Q: What does DFT-r2SCAN give for a neutral vacancy on the vanadium sublattice in VYO$_{4}$ (I4$_{1}$/amd, no. 141)?
A: The total magnetic moment change ΔM upon vacancy formation is 1 μB.

Task: estimate the DFT-r2SCAN result for a neutral vacancy on the O sublattice in SbB$_{5}$As$_{4}$O$_{20}$ (I$\bar{4}$, no. 82).
Answer: total magnetic moment change ΔM upon vacancy formation 0.00 μB

Q: What does DFT-r2SCAN give for a neutral V vacancy in tetragonal zircon BiVO4 (I41/amd)?
A: The total magnetic moment change ΔM upon vacancy formation is 1 μB.

Q: What does DFT-r2SCAN give for a neutral vacancy on the N sublattice in Ti$_{31}$RhMg$_{8}$N$_{40}$ (P4/m, no. 83)?
A: The total magnetic moment change ΔM upon vacancy formation is 0.00 μB.

Task: estimate the DFT-r2SCAN result for a neutral Sc vacancy in ScPb (I41/amd).
Answer: total magnetic moment change ΔM upon vacancy formation 0.00 μB

Task: estimate the DFT-r2SCAN result for a neutral vacancy on the O sublattice in PbB$_{2}$O$_{4}$ (P2/c, no. 13).
Answer: total magnetic moment change ΔM upon vacancy formation 0.00 μB

Q: What does r2SCAN+rVV10 give for a neutral vacancy on the Te sublattice in Bi$_{3}$Sr$_{8}$AsTe$_{2}$ (C2, no. 5)?
A: The total magnetic moment change ΔM upon vacancy formation is 0.00 μB.

Task: estimate the r2SCAN+rVV10 result for a neutral vacancy on the Ag sublattice in In$_{2}$Mg$_{13}$PbAg$_{4}$Te$_{20}$ (I$\bar{4}$, no. 82).
Answer: total magnetic moment change ΔM upon vacancy formation 0.00 μB

Task: estimate the DFT-r2SCAN result for a neutral vacancy on the O sublattice in Ta$_{4}$Ir$_{4}$Sr$_{7}$NaO$_{24}$ (P1, no. 1).
Answer: total magnetic moment change ΔM upon vacancy formation 1.12 μB

Q: What does DFT-r2SCAN give for a neutral vacancy on the O sublattice in AlScBeO$_{4}$ (Pnma, no. 62)?
A: The total magnetic moment change ΔM upon vacancy formation is 0.00 μB.

Task: estimate the r2SCAN+rVV10 result for a neutral vacancy on the Te sublattice in In$_{2}$SbTe (P4/mmm, no. 123).
Answer: total magnetic moment change ΔM upon vacancy formation 0.00 μB

Task: estimate the DFT-r2SCAN result for a neutral vacancy on the Tl sublattice in W$_{2}$HoTlO$_{8}$ (C2/c, no. 15) (remark: 4f moments left out).
Answer: total magnetic moment change ΔM upon vacancy formation 0.00 μB

Task: estimate the DFT-r2SCAN result for a neutral O vacancy in Li8Mn13O32 (R32).
Answer: total magnetic moment change ΔM upon vacancy formation 2 μB

Q: What does DFT-r2SCAN give for a neutral vacancy on the O sublattice in RuCoSr$_{2}$O$_{6}$ (P4/mbm, no. 127)?
A: The total magnetic moment change ΔM upon vacancy formation is -0.23 μB.

Q: What does r2SCAN+rVV10 give for a neutral Cd vacancy in HgCd3Zn2Te2Se4 (P-4m2)?
A: The total magnetic moment change ΔM upon vacancy formation is 0.00 μB.

Task: estimate the DFT-r2SCAN result for a neutral vacancy on the O sublattice in NiSr$_{2}$O$_{4}$ (I4/mmm, no. 139).
Answer: total magnetic moment change ΔM upon vacancy formation -1.6 μB

Q: What does DFT-r2SCAN give for a neutral vacancy on the Nb sublattice in Ca$_{7}$Y$_{8}$Mn$_{8}$GeNb$_{8}$O$_{48}$ (P1, no. 1)?
A: The total magnetic moment change ΔM upon vacancy formation is 1 μB.

Task: estimate the r2SCAN+D4 result for a neutral S vacancy in W2MoS6 (Cmcm).
Answer: total magnetic moment change ΔM upon vacancy formation 0.00 μB

Q: What does r2SCAN+rVV10 give for a neutral vacancy on the Te sublattice in Mg$_{6}$Sb$_{2}$Te$_{3}$ (I$\bar{4}$m2, no. 119)?
A: The total magnetic moment change ΔM upon vacancy formation is 0.00 μB.

Q: What does DFT-r2SCAN give for a neutral O vacancy in Sr7LaFeNb15O48 (P1)?
A: The total magnetic moment change ΔM upon vacancy formation is 0.00 μB.

Task: estimate the r2SCAN+rVV10 result for a neutral vacancy on the Se sublattice in Cd$_{2}$Ca$_{2}$As$_{2}$Se (R$\bar{3}$m, no. 166).
Answer: total magnetic moment change ΔM upon vacancy formation 0.00 μB

Q: What does DFT-HSE06 give for a neutral vacancy on the O sublattice in MoTa$_{2}$Rb$_{2}$TeO$_{12}$ (C2, no. 5)?
A: The total magnetic moment change ΔM upon vacancy formation is 0.00 μB.

Task: estimate the r2SCAN+U result for a neutral vacancy on the O sublattice in NiTiB$_{2}$O$_{6}$ (R$\bar{3}$, no. 148).
Answer: total magnetic moment change ΔM upon vacancy formation 0.00 μB

Task: estimate the DFT-r2SCAN result for a neutral Ba vacancy in BaPtSb (P63/mmc).
Answer: total magnetic moment change ΔM upon vacancy formation 1.03 μB